When the band of the antisymmetric Si-H stretch of SiH3 bonded to Si (one mode per cell) at the reacting site after the step Si2H6(g) → Si2H5* + H* (at two bonded surface atoms (bare Ge and bare Ge)) on otherwise hydrogen-terminated Si(110) surface (cell area 1.3 nm²) is calculated with r2SCAN+rVV10 (remark: the product may have lower forms), the ν̃_harm is 2227 1/cm, the anharmonic frequency (Morse estimate) is 2149 1/cm and the harmonic vibrational frequency upon H-to-D isotopic substitution is 1609 1/cm. When the band of the Si-O stretch of OH bonded to Si (mixed with the motion of the slab's own bonds; 3 modes per cell) on a-SiO₂ (4.1 OH/nm²) (cell area 1.5 nm²) is calculated with DFT-PBEsol (remark: such values missed their lab check in r2SCAN+rVV10; one small patch, and a learned potential made the glass), the intensity-weighted average harmonic wavenumber is 914 1/cm.